Crystal, Symmetry, System, Functional, Result
GaAl7N8, Cm, "Gd on Ga's site, an ordered alloy", r2SCAN meta-GGA, "Q_Bader(Gd), q = 0 1.86 e"
Al7BN8, Cm, "Gd on Al's site, an ordered alloy, on the 4b site with 4 N neighbours at a mean 1.90 Å", r2SCAN meta-GGA, "Q_Bader(Gd), q = +2 1.89 e; Q_Bader(Gd), q = 0 1.86 e; Q_Bader(Gd), q = -1 1.68 e; Q_Bader(Gd), q = -2 1.68 e"